First-principles data

CuAg2Zn6 [No. 15] | r2SCAN | field gradient Vzz (Cu) -2.34 ×10²¹ V/m² | field gradient's asymmetry (Cu) 0.75 | quadrupole coupling size (Cu) 12.5 MHz | highest NQR line (Cu) 6.79 MHz | field gradient Vzz (Ag) 2.40 ×10²¹ V/m² | field gradient's asymmetry (Ag) 0.53
YSc5Ga3 [P63/mcm] | r2SCAN | field gradient Vzz (Y) 0.70 ×10²¹ V/m² | field gradient's asymmetry (Y) 0.00 | field gradient Vzz (Ga) 3.05 ×10²¹ V/m² | field gradient's asymmetry (Ga) 0.87 | quadrupole coupling size (Ga) 12.6 MHz | highest NQR line (Ga) 7.06 MHz
TlMnCrO6 [No. 5] | r2SCAN+U | field gradient Vzz (Cr) 5.93 ×10²¹ V/m² | field gradient's asymmetry (Cr) 0.21 | quadrupole coupling size (Cr) 21.5 MHz | highest NQR line (Cr) 10.8 MHz
CuFe2Cl8 [No. 12] | r2SCAN+U+rVV10 | field gradient Vzz (Cu) 20.8 ×10²¹ V/m² | field gradient's asymmetry (Cu) 0.03 | quadrupole coupling size (Cu) 110 MHz | highest NQR line (Cu) 55.2 MHz | field gradient Vzz (Fe) -5.03 ×10²¹ V/m² | field gradient's asymmetry (Fe) 0.18
ScPSe2S2 [No. 2] | r2SCAN+rVV10 | field gradient Vzz (Sc) 1.68 ×10²¹ V/m² | field gradient's asymmetry (Sc) 0.65 | quadrupole coupling size (Sc) 8.92 MHz | highest NQR line (Sc) 1.83 MHz | field gradient Vzz (P) -1.23 ×10²¹ V/m² | field gradient's asymmetry (P) 0.23
BaCr10O15 [No. 64] | r2SCAN+U | field gradient Vzz (Ba) -12.9 ×10²¹ V/m² | field gradient's asymmetry (Ba) 0.39 | quadrupole coupling size (Ba) 73.8 MHz | highest NQR line (Ba) 37.8 MHz
Rb3LiHg2F9 [No. 164] | r2SCAN | field gradient Vzz (Li) -0.01 ×10²¹ V/m²
Ti2Ni2Sn [No. 127] | r2SCAN | field gradient Vzz (Ti) 3.99 ×10²¹ V/m² | field gradient's asymmetry (Ti) 0.50 | quadrupole coupling size (Ti) 23.8 MHz | highest NQR line (Ti) 4.97 MHz | field gradient Vzz (Ni) -2.89 ×10²¹ V/m² | field gradient's asymmetry (Ni) 0.01
Ra2Zn2Sb2O [P63/mmc] | r2SCAN+rVV10 | field gradient Vzz (Zn) -1.60 ×10²¹ V/m² | field gradient's asymmetry (Zn) 0.00 | quadrupole coupling size (Zn) 4.72 MHz | highest NQR line (Zn) 1.42 MHz | field gradient Vzz (Sb) -20.7 ×10²¹ V/m² | field gradient's asymmetry (Sb) 0.00
Cu2HfTe2Se [No. 12] | r2SCAN | field gradient Vzz (Hf) -11.8 ×10²¹ V/m² | field gradient's asymmetry (Hf) 0.26 | quadrupole coupling size (Hf) 962 MHz | highest NQR line (Hf) 205 MHz | field gradient Vzz (Se) -11.1 ×10²¹ V/m² | field gradient's asymmetry (Se) 0.57
Sc2Pd4ZnSn [No. 166] | r2SCAN | field gradient Vzz (Sc) 0.13 ×10²¹ V/m² | field gradient's asymmetry (Sc) 0.00 | quadrupole coupling size (Sc) 0.682 MHz | highest NQR line (Sc) 0.146 MHz | field gradient Vzz (Zn) -0.25 ×10²¹ V/m² | field gradient's asymmetry (Zn) 0.00
Bi2Cu2InO4Se2 [No. 139] | r2SCAN+rVV10 | field gradient Vzz (Bi) -27.3 ×10²¹ V/m² | field gradient's asymmetry (Bi) 0.00 | quadrupole coupling size (Bi) 278 MHz | highest NQR line (Bi) 46.4 MHz | field gradient Vzz (Cu) 1.89 ×10²¹ V/m² | field gradient's asymmetry (Cu) 0.00